{"compound": "TeSe3O8", "space_group": "Ama2, No. 40", "system": "under uniaxial strain of -2% in the [010] direction", "method": "r2SCAN+D3(BJ)", "remark": "without LO-TO splitting", "highest zone-center phonon [cm-1]": 910}
{"compound": "CuInSSe", "space_group": "I212121, No. 24", "method": "r²SCAN", "remark": "without LO-TO splitting", "highest zone-center phonon [cm-1]": 300}